compound & symmetry & system & theory & computed electronic band gap [eV] & experiment \\
\hline
SnSi5C4Ge2 & P3m1 & +2.4% strain along the [1-100] axis, no transverse cell relaxation & PBE & 0.00 & - \\
Ge8S2Se5Te & Pm & - & HSE06@PBE & 1.03 & - \\
Sb10Te3 & R-3m & biaxial ε_∥ = +3%, (0001) plane & PBE & 0.00 & - \\
RuCu4 & R-3m & - & AM05 & 0.00 & - \\
Cu2FeGeS4 & Fmm2 & shear strain of +4.5% between the [010] and [001] directions & mBJ & 0.70 & - \\
1T-tantalum disulfide & - & - & LDA+SOC & 0.00 & - \\
CsCuI3 & C2221 & - & PBE+D4 & 0.18 & - \\
Ag2CuSn & P2_1/m & under biaxial strain of +2.4% in the (001) plane, other dimensions fixed & LDA & 0.00 & - \\
W3MoS3Se5 & P3m1 & - & rSCAN & 0.49 & - \\
GaAl7N8 & P3m1 & biaxial ε_∥ = -0.75%, (0001) plane & HSE06@PBE & 4.73 & - \\
MgGeO2 & Cmc2_1 & - & rev-vdW-DF2 & 1.84 & - \\
WNb3STe7 & Pm & - & r2SCAN & 0.00 & - \\
trigonal K3NaSe2O8 & - & +3% axial strain in the [1-100] direction & HSE06@PBE & 5.92 & - \\
In3NSb2 & P3m1 & - & PBE & 0.00 & - \\
Hf3Se5Te & - & 2D sheet & LDA & 0.35 & - \\
wurtzite ZnO & P63mc & -1.6% uniaxial strain along [1-100] & LDA & 0.64 & unstrained ZnO (P63mc): band gap 3.2 eV (bulk) \\